Computed values

formula; system; theory; remark; result
non-crystalline Ga₂O₃; Ga atom (bonded to 5 O at 1.86 to 2.04 Å), pristine, quenched model 4; r2SCAN; "such values missed their lab check; a learned potential made the glass"; "quadrupole coupling C_Q of ⁷¹Ga -16.9 MHz; field-gradient asymmetry η 0.63"
non-crystalline InGaZnO₄; "Ga atom (neighbours O at 1.86, 1.87, 1.99 and 2.02 Å; H at 1.65 Å; nearest metal Zn at 2.93 Å; 1.65 Å from the defect) at an O vacancy holding one H (charge -1; as H on metal; the missing O was bonded to 3 In and 1 Ga; nearest metals Ga at 2.0 Å, Ga at 2.2 Å, In at 2.3 Å, In at 2.3 Å and In at 2.9 Å)"; r2SCAN; "such values missed their lab check; a learned potential made the glass; metals trap two of the electrons, and in HSE06 such forms are almost never as stable as charge +1; includes a lasting rearrangement of the glass"; "quadrupole coupling C_Q of ⁷¹Ga -24.3 MHz; field-gradient asymmetry η 0.66"
amorphous oxide of In and Ga in the atomic ratio 1:5; "Ga atom (bonded to 4 O; to 5 O without the defect; 2.58 Å from the defect) at an O vacancy (charge +2; the missing O was bonded to 3 Ga; nearest metals Ga at 2.1 Å, Ga at 2.6 Å, Ga at 2.7 Å, Ga at 3.1 Å and Ga at 3.4 Å)"; HSE06 on r2SCAN geometries; "such values missed their lab check; a learned potential made the glass; includes a lasting rearrangement of the glass"; quadrupole coupling C_Q of ⁷¹Ga 17.3 MHz
amorphous In-Ga-Zn oxide (In:Ga:Zn = 1:2:1); Ga atom (bonded to 5 O at 1.88 to 2.04 Å) (the higher in coupling of 2 such), defect-free, quenched sample 4; r2SCAN with semicore states; "such values missed their lab check; a learned potential made the glass"; quadrupole coupling C_Q of ⁷¹Ga 16.3 MHz
amorphous In-Ga-Zn-O (In:Ga:Zn = 3:1:2); Ga atom (bonded to 5 O at 1.88 to 2.09 Å), pristine, quenched model 1; HSE06 on r2SCAN geometries; "such values missed their lab check; a learned potential made the glass"; quadrupole coupling C_Q of ⁷¹Ga -19.0 MHz
amorphous In-Ga-Zn-O (In:Ga:Zn = 2:3:1); "Ga atom (bonded to 5 O; 2.74 Å from the defect) at an O vacancy holding one H (charge -1; as H on metal; the missing O was bonded to 1 In and 2 Ga; nearest metals Ga at 1.6 Å, Ga at 2.2 Å, In at 2.5 Å, Ga at 2.7 Å and Ga at 3.5 Å)"; r2SCAN; "such values missed their lab check; a learned potential made the glass; it may ionize in a larger cell; metals trap two of the electrons, and in HSE06 such forms are almost never as stable as charge +1"; "quadrupole coupling C_Q of ⁷¹Ga 10.4 MHz; field-gradient asymmetry η 0.81"
amorphous In-Ga-Zn-O (In:Ga:Zn = 2:2:1); Ga atom (bonded to 4 O at 1.84 to 1.87 Å) (the higher in coupling of 2 such), pristine, quenched model 5; r2SCAN with semicore states; "such values missed their lab check; a learned potential made the glass"; quadrupole coupling C_Q of ⁷¹Ga 10.8 MHz
amorphous In-Ga-Zn oxide (In:Ga:Zn = 2:1:1); "Ga atom (bonded to 5 O; 3.88 Å from the defect) at an O vacancy holding two H (charge +2; as one H on metal and a hydroxyl; the missing O was bonded to 1 In, 1 Ga and 2 Zn; nearest metals In at 1.8 Å, Zn at 2.0 Å, Zn at 2.2 Å, Ga at 2.4 Å and Zn at 3.6 Å)"; HSE06 on r2SCAN geometries; "such values missed their lab check; a learned potential made the glass"; quadrupole coupling C_Q of ⁷¹Ga 15.3 MHz
amorphous oxide of Ga and Zn in the atomic ratio 5:1; "Ga atom (bonded to 4 O; 3.76 Å from the defect) at interstitial H (charge -1; as a hydroxyl; nearest metals Ga at 2.5 Å, Ga at 2.6 Å, Ga at 2.6 Å, Ga at 2.7 Å and Ga at 2.8 Å)"; HSE06 on r2SCAN geometries; "such values missed their lab check; a learned potential made the glass; metals trap two of the electrons, and in HSE06 such forms are almost never as stable as charge +1"; quadrupole coupling C_Q of ⁷¹Ga -26.0 MHz
amorphous In-Ga-Zn-O (In:Ga:Zn = 2:1:2); "Ga atom (bonded to 5 O; 3.36 Å from the defect) at an O vacancy holding one H (charge +1; as H on metal; the missing O was bonded to 2 In and 2 Zn; nearest metals Zn at 1.8 Å, Zn at 1.9 Å, In at 2.2 Å, In at 2.6 Å and Ga at 3.4 Å)"; LAK on r2SCAN geometries; "such values missed their lab check; a learned potential made the glass"; quadrupole coupling C_Q of ⁷¹Ga -13.2 MHz
amorphous In-Ga-Zn-O (In:Ga:Zn = 1:3:2); "Ga atom (bonded to 4 O; 3.52 Å from the defect) at interstitial H (charge -1; as a hydroxyl; nearest metals Zn at 2.5 Å, In at 2.7 Å, Ga at 2.8 Å, In at 2.8 Å and In at 3.0 Å)"; HSE06 on r2SCAN geometries; "such values missed their lab check; a learned potential made the glass; metals trap two of the electrons, and in HSE06 such forms are almost never as stable as charge +1; includes a lasting rearrangement of the glass"; quadrupole coupling C_Q of ⁷¹Ga -11.7 MHz
amorphous In-Ga-Zn-O (In:Ga:Zn = 3:2:1); Ga atom (bonded to 5 O at 1.85 to 2.24 Å), pristine, quenched model 2; HSE06 on r2SCAN geometries; "such values missed their lab check; a learned potential made the glass"; quadrupole coupling C_Q of ⁷¹Ga -14.1 MHz
amorphous oxide of Ga and Zn in the atomic ratio 2:1; Ga atom (bonded to 4 O at 1.83 to 1.90 Å) (the 3rd highest in coupling of 3 such), pristine, quenched model 1; r2SCAN; "such values missed their lab check; a learned potential made the glass"; "quadrupole coupling C_Q of ⁷¹Ga -20.0 MHz; field-gradient asymmetry η 0.48"
amorphous In-Ga-Zn-O (In:Ga:Zn = 5:1:3); Ga atom (bonded to 4 O at 1.77 to 1.95 Å), pristine, quenched model 1; HSE06 on r2SCAN geometries; "such values missed their lab check; a learned potential made the glass"; quadrupole coupling C_Q of ⁷¹Ga 23.2 MHz